Computed values

| crystal | space group | theory | result |
|---|---|---|---|
| Ba$_{2}$CaMgN$_{8}$ | C2, #5 | DFT-r2SCAN | average distance from Ca to its 10 nearest neighbors 2.663 Å; average distance from Mg to its 10 nearest neighbors 2.729 Å |
| Ba$_{2}$SrCaO$_{8}$ | Immm, #71 | DFT-r2SCAN | average distance from Ca to its 10 nearest neighbors 2.603 Å |